optB88-vdW//r²SCAN+rVV10 predicts that the reaction CHO2* + H* → H2 + CO2* at a full inhibitor layer of HCOOH (bound by HCOOH + OH* → CHO2* + H2O; 4.5 per nm²) on a-Al2O3 (7.2 OH/nm²) (1.11 nm² cell) (remark: r2SCAN+rVV10 missed its lab check on layers' densities and losses; a product that is written as adsorbed lies loose; one patch of a glass that a learned potential made; other bonds change too; the initial surface has a lower form; the slab has a lower form) has a reaction energy (to the separated products) of 0.77 eV.
optB88-vdW//rev-vdW-DF2 gives the reaction Ti(N(CH3)2)2Cl2* → Ti(N(CH3)2)Cl2* + N(CH3)2* on Si-terminated C54-TiSi2(111) precovered with 17.6 Si per nm² (1.36 nm² cell) (remark: this method puts whole depositions too far uphill; the surface itself rearranges; the layer rearranges into a lower form than its reference; the layer has a lower arrangement that the search missed; the search may have missed a lower arrangement of the layer) a reaction energy (each species adsorbed separately) of -1.66 eV.
optB88-vdW//rev-vdW-DF2 gives the reaction Co(CH2CHCH2)(CO)3* → Co(CH2CHCH2)(CO)2* + CO* on Co/Si-terminated CoSi(100) (remark: this method puts whole depositions too far uphill) a reaction energy (each species adsorbed separately) of -1.92 eV.
optB88-vdW//rev-vdW-DF2 gives the reaction CH3OH* → CH3O* + H* on Rh(211) (remark: not checked against measurements) a reaction energy (each species adsorbed separately) of -0.51 eV.
optB88-vdW//rev-vdW-DF2 gives the reaction RuF5* + AlH2* → RuF4* + AlH2F* on the Al-terminated RuAl(100) surface (remark: this method puts whole depositions too far uphill) a reaction energy (each species adsorbed separately) of -2.18 eV.
optB88-vdW//rev-vdW-DF2 predicts that the surface reaction CH3I_ads → CH3_ads + I_ads on single-crystal Ru(0001) (remark: not checked against measurements) has a reaction energy (each species adsorbed separately) of -1.84 eV.
r²SCAN+rVV10 predicts that the reaction Hf(NMe2)4 → Hf(NMe2)3* + NMe2* (Hf(NMe2)4 = tetrakis(dimethylamido)hafnium) at a full inhibitor layer of acetic acid (bound by AcOH + OH* → C2H3O2* + H2O; 4.1 per nm²) on amorphous MoO3 with 4.1 OH per nm² (a model of molybdenum's native oxide) (1.46 nm² cell) (remark: not checked against measurements; a structure isn't fully relaxed; one patch of a glass that a learned potential made; other bonds change too; the reference layer relaxed to a lower form) has a reaction energy (from the separated reactants to the adsorbed products) of -1.30 eV.
RPBE//rev-vdW-DF2 gives WHCl4* + H* -> WCl4* + H2* on W (110) (remark: this method puts whole depositions too far uphill) a reaction energy (each species adsorbed separately) of 0.94 eV.
HSE06-D3(BJ)//r²SCAN+rVV10 predicts that the reaction Ru(tmm)(CO)3 → Ru(tmm)(CO)2* + CO (Ru(tmm)(CO)3 = tricarbonyl(trimethylenemethane)ruthenium) at a full inhibitor layer of HCOOH (bound by HCOOH + NH2* → CHO2* + NH3; 4.3 per nm²), less one molecule per cell, on amorphous Si3N4, surface groups: 4.3 NH2/nm² + 4.3 NH/nm² (1.16 nm² cell) (remark: not checked against measurements; its edge-sharing tetrahedra may be unusually reactive; one patch of a glass that a learned potential made; the slab has a lower form) has a reaction energy (from the separated reactants to the adsorbed products) of 0.47 eV.
optB88-vdW//rev-vdW-DF2 predicts that the reaction MoHCp(CO)3* + O* → MoH(cyclo[CCHCHCHCH])(CO)3* + OH* on Mo(110) (remark: this method puts whole depositions too far uphill) has a reaction energy (each species adsorbed separately) of 1.17 eV.
optB88-vdW//rev-vdW-DF2 predicts that the surface dissociation step Al(C2H5)3F* + * → Al(C2H5)3* + F* on Al/Rh-terminated RhAl(110) (remark: this method puts whole depositions too far uphill; a bond is so stretched that an adsorbate may be little more than its pieces) has a reaction energy (each species adsorbed separately) of 0.38 eV.
RPBE//rev-vdW-DF2 gives the surface reaction CpAl(CH3CH(CH2)CH3)2(ads) → CpAl(CH3CH(CH2)CH3)(ads) + CH3CH(CH2)CH3(ads) on Al/Sc-terminated Al3Sc(111) (remark: this method puts whole depositions too far uphill) a reaction energy (each species adsorbed separately) of -0.22 eV.